First-principles data

* La2NiGaI (P-6m2): r²SCAN ΔHf -1.01 eV atom⁻¹
* MnAlSi (Fdd2): PBE ΔHf -0.36 eV atom⁻¹